Within r2SCAN on HSE06 geometries, a missing germanium atom in rutile germania (charge -2, spin 1, about Ci symmetry, nucleus: Ge with 6 O at 1.77 to 1.95 Å, 3.5 Å from the atom with the most spin, mean of 2 alike) is found to have a quadrupole coupling eQVzz/h of ⁷³Ge of 44.7 MHz and a net spin on the atom (in its Voronoi cell) of -0.001 electrons.